First-principles data

formula & space group & case & functional & result \\
\hline
TiWS$_{2}$Te$_{2}$ & P3m1 & - & optB88-vdW & DOS within ~0.2 eV of E$_{F}$ 0.411 states/eV per atom \\
Ni7Ge & Fm-3m & - & r²SCAN+rVV10 & DOS within ~0.2 eV of E$_{F}$ 0.892 states/eV per atom; spin polarization around the Fermi energy -61.84 %; maximum atom-resolved spin moment 0.850 μB \\
Hf$_{3}$ZrCN$_{2}$ & I4mm & - & GGA-PBEsol & DOS within ~0.2 eV of E$_{F}$ 0.487 states/eV per atom; G$_{H}$ 120.6 GPa; aggregate Young's modulus Y (VRH) 306.8 GPa; elastic tensor component C$_{11}$ 416.0 GPa; elastic tensor component C$_{12}$ 156.2 GPa; elastic tensor component C$_{13}$ 123.0 GPa \\
CuAl$_{5}$ & P-1 & using the AgAl$_{5}$ cell parameters & HSE & DOS within ~0.2 eV of E$_{F}$ 0.296 states/eV per atom \\
TaCr2 & Fd-3m & +1% uniaxial strain along [111] & DFT-LDA & DOS within ~0.2 eV of E$_{F}$ 1.065 states/eV per atom \\
TaPt & P4/mmm & - & r²SCAN & DOS within ~0.2 eV of E$_{F}$ 0.510 states/eV per atom; Fermi velocity averaged over the Fermi surface 6.648 10⁵ m/s \\
Al$_{3}$N$_{2}$As & I-4m2 & - & DFT-LDA & DOS within ~0.2 eV of E$_{F}$ 0.105 states/eV per atom \\
Zr$_{2}$RuZn & P4/mmm & - & r²SCAN & DOS within ~0.2 eV of E$_{F}$ 0.399 states/eV per atom \\